low-density amorphous structure of InGaZnO4 at 5.53 grams per cubic centimetre, O atom (bonded to 2 In, 1 Ga and 1 Zn; 2.68 Å from the defect) at an O vacancy holding two H (charge +2; as one H on metal and a hydroxyl; the missing O was bonded to 2 In and 2 Zn; nearest metals In at 1.9 Å, In at 2.1 Å, Zn at 2.4 Å, Zn at 3.1 Å and Ga at 3.6 Å) by r2SCAN (remark: such values missed their lab check; a learned potential made the glass) → ¹⁷O quadrupole coupling constant (C_Q) -3.01 MHz, EFG tensor asymmetry 0.63
the gas-phase reaction [In(NEtMe)]2 → 2 In(NEtMe) by a collision-limit estimate on PBE0-D3(BJ) (remark: not checked against measurements) → upper-limit estimate of log10(k∞ / s⁻¹) at T = 200 °C 7.4, upper-limit estimate of log10(k∞ / s⁻¹) at T = 300 °C 9.5, upper-limit estimate of log10(k∞ / s⁻¹) at T = 400 °C 11.0
pre-abstraction complex for ZrF4 + H → ZrF3 + HF (gas phase), multiplicity: doublet by ωB97X-D3(BJ) → ΔS(298 K, 1 bar) relative to separated reactants -36.7 J/(mol K), net Hirshfeld charge on the first reactant moiety 0.00 e, net spin population on the first reactant fragment 0.01
adsorbed CH3CCH on Si-terminated Mo3Si(110) by rev-vdW-DF2 → ZPE change on adsorption 0.05 eV, adsorbate net charge from Bader charge analysis -1.24 e, ΔΦ (after minus before adsorption) at one adsorbate per 1.35 nm² -0.23 eV, top harmonic vibrational frequency of the adsorbed species 2990 1/cm
β-Ga2O3 (space group C2/m, no. 12), complex formed by hydrogen at an interstitial site and an oxygen self-interstitial, charge +1, at a 3-fold site of O, C1 symmetry, local vibrational mode: the 2nd highest of 4, a bend or wag of H across its bond to O by RPBE at r2SCAN's lattice → harmonic frequency calculated in the 80-atom host supercell with one k-point 1295 1/cm
the aqueous cleavage of the Si-O bond of Si(OSiH3)2(OH)-OSiH3 (a cluster model of SiO2) by OH⁻ with N(CH3)4⁺, 3 further explicit waters, etchant at 1 mol/L, its parts already together, associative path by ωB97M-V/SMD//B3LYP-D4 (remark: this method missed its lab check) → activation free energy at 25 °C (largest rise from the reactants or any earlier minimum) 64.0 kJ mol⁻¹, log10 of the pseudo-first-order Eyring rate constant per bond in s⁻¹ at 25 °C and 1 mol/L preassociated etchant 1.6
the reaction Rh(CH2CHCHCH)* → Rh* + CH2CHCHCH* on Rh(111) by optB88-vdW//rev-vdW-DF2 (remark: the same calculation in rev-vdW-DF2 missed its lab check) → activation barrier relative to the adsorbed reactant 0.55 eV
V3Zn2N (space group P4132, no. 213), geometry optimized at the r²SCAN level by PBEsol + Boltzmann transport with a constant relaxation time (remark: the same calculation in r2SCAN missed its lab check on Hall coefficients for a constant mean free path) → 295 K ordinary Hall coeff. (low field, − for electrons, + for holes) -13.6 ×10⁻¹⁰ m³/C